Task: estimate the r²SCAN ΔSCF on r²SCAN+rVV10 geometries result for a C atom (in C10H25HfN2O; bonded to 3 H and N; C-N 1.44 Å) of the adsorbed product of the step O-Hf(NEtMe)3* + tBuOH → O-Hf(NEtMe)2(OtBu)* + HNEtMe (earlier: Hf(NEtMe)4 binds at O-H and loses NEtMe as HNEtMe) on α-cristobalite SiO2(101) slab with single (Q3) silanols at a coverage of 4.9 nm⁻² (coverage 0.61 per nm²) (remark: not checked against measurements; the product may have lower forms).
Answer: C 1s core-electron binding energy (CEBE) relative to that of C with 3 H and one N as bonded neighbors in the free TEMAH molecule -0.12 eV, initial-state contribution to the C 1s core-level shift relative to C bonded to 3 H and N in gas-phase Hf(NEtMe)4 0.26 eV and screening contribution to the C 1s binding energy shift with respect to C bound to 3 H and N in gaseous TEMAH -0.38 eV